Calculated properties

When a substrate-free Hf0.5Zr0.5O2 film with a thickness of 6 cation layers, cut parallel to the (001) plane of the polar Pca21 crystal (polar axis c, Hf and Zr in alternate planes, 1×2 cell, with 3 × (OH⁻ added on the positive face and H⁺ added on the negative face) per 53 Å² cell) is calculated with one-shot HSE06 on r²SCAN+rVV10 orbitals and geometries (remark: not checked against measurements; includes the effect of the field from its faces' net charge), the slab energy in excess of the bulk crystal and free H2O at 0 K, divided by the total area of both surfaces is 0.767 J/m2 and the excess energy over the bulk monoclinic (P21/c) polymorph and free H2O molecules at 0 K is 277.6 meV per cation. When a free-standing (001) film of 7 cation layers cut from polar orthorhombic (Pca21) HfO2 (polar axis c, bare, faces named by its polarization as cut) is calculated with HSE06 on r²SCAN+rVV10 geometries (remark: not checked against measurements; the film left that phase as it relaxed, and what it became depends on the search), the surface excess energy per unit area relative to the parent crystal, averaged over both sides is 1.440 J/m2, the ΔE_tot w.r.t. the bulk P21/c phase is 408.9 meV per cation and the vacuum level offset ΔE_vac (positive polar face minus negative polar face) is -0.07 eV.